Simulation summary

According to SevenNet-0 (machine-learned potential), monoclinic CdZnP4 in Pc has an incompressibility of 48 GPa.
According to PET-OMat-S (machine-learned potential), tetragonal MnNa2I5Br in I4mm has a ΔEf of -0.82 eV/atom.